a-Hf0.79Si0.21O1.797N0.135 by r2SCAN+rVV10 (remark: a learned potential made the glass) => Cahill-Pohl minimum thermal conductivity at 300 K 0.94 W m⁻¹ K⁻¹, Cahill-Pohl lower limit to the thermal conductivity at high T 1.1 W m⁻¹ K⁻¹, longitudinal acoustic (LA) sound velocity v_LA 4.89 km/s, transverse sound velocity v_t 2.61 km/s
a-Si75C25 (2.384 g/cm3) by r2SCAN+rVV10 (remark: a learned potential made the glass) => Cahill-Pohl minimum thermal conductivity at 300 K 1.2 W m⁻¹ K⁻¹, Cahill-Pohl lower limit to the thermal conductivity at high T 1.5 W m⁻¹ K⁻¹, longitudinal acoustic (LA) sound velocity v_LA 8.06 km/s, transverse sound velocity v_t 4.98 km/s
amorphous 50ZrO2–30TiO2–20PbO (mol%) by r2SCAN+rVV10 (remark: a learned potential made the glass) => Cahill-Pohl minimum thermal conductivity at 300 K 0.89 W m⁻¹ K⁻¹, Cahill-Pohl lower limit to the thermal conductivity at high T 0.98 W m⁻¹ K⁻¹, longitudinal acoustic (LA) sound velocity v_LA 4.90 km/s, transverse sound velocity v_t 2.56 km/s
a-C56Si44 (2.537 g/cm3) by r2SCAN+rVV10 (remark: a learned potential made the glass; the glass is under strong stress) => Cahill-Pohl minimum thermal conductivity at 300 K 1.5 W m⁻¹ K⁻¹, Cahill-Pohl lower limit to the thermal conductivity at high T 2.3 W m⁻¹ K⁻¹, longitudinal acoustic (LA) sound velocity v_LA 9.92 km/s, transverse sound velocity v_t 6.32 km/s
amorphous Ge33Se67 by r2SCAN+rVV10 (remark: a learned potential made the glass; its conductivities tend to be high) => Cahill-Pohl minimum thermal conductivity at 300 K 0.26 W m⁻¹ K⁻¹, Cahill-Pohl lower limit to the thermal conductivity at high T 0.26 W m⁻¹ K⁻¹, longitudinal acoustic (LA) sound velocity v_LA 2.23 km/s, transverse sound velocity v_t 1.20 km/s
a-Ge27Se73 by r2SCAN+rVV10 (remark: a learned potential made the glass; its conductivities tend to be high) => Cahill-Pohl minimum thermal conductivity at 300 K 0.25 W m⁻¹ K⁻¹, Cahill-Pohl lower limit to the thermal conductivity at high T 0.25 W m⁻¹ K⁻¹, longitudinal acoustic (LA) sound velocity v_LA 2.11 km/s, transverse sound velocity v_t 1.16 km/s
amorphous Al86La8Y6 oxynitride with 30% N by r2SCAN+rVV10 (remark: a learned potential made the glass) => Cahill-Pohl minimum thermal conductivity at 300 K 1.3 W m⁻¹ K⁻¹, Cahill-Pohl lower limit to the thermal conductivity at high T 1.7 W m⁻¹ K⁻¹, longitudinal acoustic (LA) sound velocity v_LA 7.43 km/s, transverse sound velocity v_t 4.08 km/s
amorphous 81HfO2–16.4MgO–2.6La2O3 (mol%) by r2SCAN+rVV10 (remark: a learned potential made the glass) => Cahill-Pohl minimum thermal conductivity at 300 K 0.92 W m⁻¹ K⁻¹, Cahill-Pohl lower limit to the thermal conductivity at high T 1.0 W m⁻¹ K⁻¹, longitudinal acoustic (LA) sound velocity v_LA 4.83 km/s, transverse sound velocity v_t 2.51 km/s
amorphous 54.7ZnO–33.5SiO2–11.7In2O3 (mol%) by r2SCAN+rVV10 (remark: a learned potential made the glass) => Cahill-Pohl minimum thermal conductivity at 300 K 0.95 W m⁻¹ K⁻¹, Cahill-Pohl lower limit to the thermal conductivity at high T 1.1 W m⁻¹ K⁻¹, longitudinal acoustic (LA) sound velocity v_LA 5.15 km/s, transverse sound velocity v_t 2.58 km/s
amorphous 43.9Ta2O5–56.1SrO (mol%) by r2SCAN+rVV10 (remark: a learned potential made the glass) => Cahill-Pohl minimum thermal conductivity at 300 K 0.69 W m⁻¹ K⁻¹, Cahill-Pohl lower limit to the thermal conductivity at high T 0.74 W m⁻¹ K⁻¹, longitudinal acoustic (LA) sound velocity v_LA 3.97 km/s, transverse sound velocity v_t 2.02 km/s
a-C58B42 (1.859 g/cm3) by r2SCAN+rVV10 (remark: a learned potential made the glass) => Cahill-Pohl minimum thermal conductivity at 300 K 1.7 W m⁻¹ K⁻¹, Cahill-Pohl lower limit to the thermal conductivity at high T 2.8 W m⁻¹ K⁻¹, longitudinal acoustic (LA) sound velocity v_LA 11.2 km/s, transverse sound velocity v_t 6.31 km/s
a-C51H49 (1.626 g/cm3) by r2SCAN+rVV10 (remark: a learned potential made the glass) => Cahill-Pohl minimum thermal conductivity at 300 K 1.7 W m⁻¹ K⁻¹, Cahill-Pohl lower limit to the thermal conductivity at high T 2.5 W m⁻¹ K⁻¹, longitudinal acoustic (LA) sound velocity v_LA 8.03 km/s, transverse sound velocity v_t 4.05 km/s
amorphous 76.2ZnO–10.5Ga2O3–13.3SnO2 (mol%) by r2SCAN+rVV10 (remark: a learned potential made the glass) => Cahill-Pohl minimum thermal conductivity at 300 K 0.97 W m⁻¹ K⁻¹, Cahill-Pohl lower limit to the thermal conductivity at high T 1.1 W m⁻¹ K⁻¹, longitudinal acoustic (LA) sound velocity v_LA 5.22 km/s, transverse sound velocity v_t 2.57 km/s
amorphous Ca40Al37Si23 oxide by r2SCAN+rVV10 (remark: a learned potential made the glass) => Cahill-Pohl minimum thermal conductivity at 300 K 1.1 W m⁻¹ K⁻¹, Cahill-Pohl lower limit to the thermal conductivity at high T 1.3 W m⁻¹ K⁻¹, longitudinal acoustic (LA) sound velocity v_LA 6.26 km/s, transverse sound velocity v_t 3.36 km/s
amorphous Zn56Hf24Zr11In9 oxide by r2SCAN+rVV10 (remark: a learned potential made the glass) => Cahill-Pohl minimum thermal conductivity at 300 K 0.89 W m⁻¹ K⁻¹, Cahill-Pohl lower limit to the thermal conductivity at high T 0.99 W m⁻¹ K⁻¹, longitudinal acoustic (LA) sound velocity v_LA 4.83 km/s, transverse sound velocity v_t 2.41 km/s
a-As28Ge23Se32S17 by r2SCAN+rVV10 (remark: a learned potential made the glass; its conductivities tend to be high) => Cahill-Pohl minimum thermal conductivity at 300 K 0.32 W m⁻¹ K⁻¹, Cahill-Pohl lower limit to the thermal conductivity at high T 0.32 W m⁻¹ K⁻¹, longitudinal acoustic (LA) sound velocity v_LA 2.54 km/s, transverse sound velocity v_t 1.42 km/s
amorphous 56.5Al2O3–38.7MgO–4.8Y2O3 (mol%) by r2SCAN+rVV10 (remark: a learned potential made the glass) => Cahill-Pohl minimum thermal conductivity at 300 K 1.4 W m⁻¹ K⁻¹, Cahill-Pohl lower limit to the thermal conductivity at high T 1.8 W m⁻¹ K⁻¹, longitudinal acoustic (LA) sound velocity v_LA 7.44 km/s, transverse sound velocity v_t 4.20 km/s
amorphous 39SnO2–35.2GeO2–13.8In2O3–11.9Ga2O3 (mol%) by r2SCAN+rVV10 (remark: a learned potential made the glass) => Cahill-Pohl minimum thermal conductivity at 300 K 0.92 W m⁻¹ K⁻¹, Cahill-Pohl lower limit to the thermal conductivity at high T 1.0 W m⁻¹ K⁻¹, longitudinal acoustic (LA) sound velocity v_LA 5.00 km/s, transverse sound velocity v_t 2.55 km/s
a-Si29Ag8S63 by r2SCAN+rVV10 (remark: a learned potential made the glass; its conductivities tend to be high) => Cahill-Pohl minimum thermal conductivity at 300 K 0.51 W m⁻¹ K⁻¹, Cahill-Pohl lower limit to the thermal conductivity at high T 0.53 W m⁻¹ K⁻¹, longitudinal acoustic (LA) sound velocity v_LA 3.75 km/s, transverse sound velocity v_t 2.06 km/s
amorphous 51.5Bi2O3–48.5PbO (mol%) by r2SCAN+rVV10 (remark: a learned potential made the glass; the cells have voids) => Cahill-Pohl minimum thermal conductivity at 300 K 0.34 W m⁻¹ K⁻¹, Cahill-Pohl lower limit to the thermal conductivity at high T 0.35 W m⁻¹ K⁻¹, longitudinal acoustic (LA) sound velocity v_LA 2.18 km/s, transverse sound velocity v_t 1.23 km/s
amorphous As40Te34Se26 by r2SCAN+rVV10 (remark: a learned potential made the glass; its conductivities tend to be high) => Cahill-Pohl minimum thermal conductivity at 300 K 0.24 W m⁻¹ K⁻¹, Cahill-Pohl lower limit to the thermal conductivity at high T 0.25 W m⁻¹ K⁻¹, longitudinal acoustic (LA) sound velocity v_LA 2.14 km/s, transverse sound velocity v_t 1.11 km/s
amorphous 55La2O3–40Al2O3–5Ta2O5 (mol%) by r2SCAN+rVV10 (remark: a learned potential made the glass) => Cahill-Pohl minimum thermal conductivity at 300 K 0.84 W m⁻¹ K⁻¹, Cahill-Pohl lower limit to the thermal conductivity at high T 0.93 W m⁻¹ K⁻¹, longitudinal acoustic (LA) sound velocity v_LA 4.95 km/s, transverse sound velocity v_t 2.51 km/s
amorphous 36.6Al2O3–26La2O3–37.4HfO2 (mol%) by r2SCAN+rVV10 (remark: a learned potential made the glass) => Cahill-Pohl minimum thermal conductivity at 300 K 0.92 W m⁻¹ K⁻¹, Cahill-Pohl lower limit to the thermal conductivity at high T 1.0 W m⁻¹ K⁻¹, longitudinal acoustic (LA) sound velocity v_LA 5.16 km/s, transverse sound velocity v_t 2.69 km/s
amorphous 75TiO2–25Bi2O3 (mol%) by r2SCAN+rVV10 (remark: a learned potential made the glass) => Cahill-Pohl minimum thermal conductivity at 300 K 0.80 W m⁻¹ K⁻¹, Cahill-Pohl lower limit to the thermal conductivity at high T 0.87 W m⁻¹ K⁻¹, longitudinal acoustic (LA) sound velocity v_LA 4.28 km/s, transverse sound velocity v_t 2.29 km/s
a-C48N22Si16H14 (2.307 g/cm3) by r2SCAN+rVV10 (remark: a learned potential made the glass) => Cahill-Pohl minimum thermal conductivity at 300 K 1.6 W m⁻¹ K⁻¹, Cahill-Pohl lower limit to the thermal conductivity at high T 2.4 W m⁻¹ K⁻¹, longitudinal acoustic (LA) sound velocity v_LA 9.25 km/s, transverse sound velocity v_t 5.31 km/s
a-C59Si23N18 (2.581 g/cm3) by r2SCAN+rVV10 (remark: a learned potential made the glass) => Cahill-Pohl minimum thermal conductivity at 300 K 1.7 W m⁻¹ K⁻¹, Cahill-Pohl lower limit to the thermal conductivity at high T 2.7 W m⁻¹ K⁻¹, longitudinal acoustic (LA) sound velocity v_LA 10.8 km/s, transverse sound velocity v_t 6.28 km/s
amorphous 60SiO2–40ZnO (mol%) by r2SCAN+rVV10 (remark: a learned potential made the glass) => Cahill-Pohl minimum thermal conductivity at 300 K 0.95 W m⁻¹ K⁻¹, Cahill-Pohl lower limit to the thermal conductivity at high T 1.1 W m⁻¹ K⁻¹, longitudinal acoustic (LA) sound velocity v_LA 5.07 km/s, transverse sound velocity v_t 2.88 km/s
amorphous C56Si26H18 at 2.434 g/cm³ by r2SCAN+rVV10 (remark: a learned potential made the glass) => Cahill-Pohl minimum thermal conductivity at 300 K 1.7 W m⁻¹ K⁻¹, Cahill-Pohl lower limit to the thermal conductivity at high T 2.6 W m⁻¹ K⁻¹, longitudinal acoustic (LA) sound velocity v_LA 9.90 km/s, transverse sound velocity v_t 5.85 km/s
amorphous Si61La39 oxynitride with 20% N by r2SCAN+rVV10 (remark: a learned potential made the glass) => Cahill-Pohl minimum thermal conductivity at 300 K 0.91 W m⁻¹ K⁻¹, Cahill-Pohl lower limit to the thermal conductivity at high T 1.0 W m⁻¹ K⁻¹, longitudinal acoustic (LA) sound velocity v_LA 5.14 km/s, transverse sound velocity v_t 2.72 km/s
amorphous Si56La30Mg8K6 oxide by r2SCAN+rVV10 (remark: a learned potential made the glass) => Cahill-Pohl minimum thermal conductivity at 300 K 0.87 W m⁻¹ K⁻¹, Cahill-Pohl lower limit to the thermal conductivity at high T 0.96 W m⁻¹ K⁻¹, longitudinal acoustic (LA) sound velocity v_LA 4.89 km/s, transverse sound velocity v_t 2.68 km/s
a-Se by r2SCAN+rVV10 (remark: a learned potential made the glass; its conductivities tend to be high) => Cahill-Pohl minimum thermal conductivity at 300 K 0.22 W m⁻¹ K⁻¹, Cahill-Pohl lower limit to the thermal conductivity at high T 0.22 W m⁻¹ K⁻¹, longitudinal acoustic (LA) sound velocity v_LA 1.93 km/s, transverse sound velocity v_t 1.01 km/s
amorphous 75HfO2–18.1Ta2O5–6.9Al2O3 (mol%) by r2SCAN+rVV10 (remark: a learned potential made the glass) => Cahill-Pohl minimum thermal conductivity at 300 K 0.90 W m⁻¹ K⁻¹, Cahill-Pohl lower limit to the thermal conductivity at high T 0.99 W m⁻¹ K⁻¹, longitudinal acoustic (LA) sound velocity v_LA 4.66 km/s, transverse sound velocity v_t 2.48 km/s